At the PBEsol level, Si: silicon with 1 C, 1 F and 1 H added, and 2 Si removed, structure f0574e shows an energy from the start of -0.84 eV.